DFT results

Q: What does transition-state theory on RPBE//r²SCAN+rVV10 give for the etch step (*Ge)2(*GeH)Si(OH) + HBr(g) → (*Ge)(*GeH)SiBr(OH) + *GeH (HBr breaking the Si-Ge back bond) on Si0.5Ge0.5(100) with coadsorbed OH (on every dimer Si) and H (on every dimer Ge) in an alternating-side pattern along the row (Si site with initial bond lengths Si-O 1.66 Å and Si-Ge 2.39, 2.39, 2.46 Å, breaking the 2.39 Å bond, 1.22 nm² cell) (remark: r2SCAN+rVV10 missed its lab check on barriers; one random arrangement of the alloy)?
A: The log10 of the rate of crossing the barrier in s⁻¹ (from the gas at 1 Torr, per free site, 25 °C) is -14.6, the log10 of the rate of crossing the barrier in s⁻¹ (from the gas at 1 Torr, per free site, 250 °C) is -7.5 and the log10 of the rate of crossing the barrier in s⁻¹ (from the gas at 1 Torr, per free site, 600 °C) is -3.6.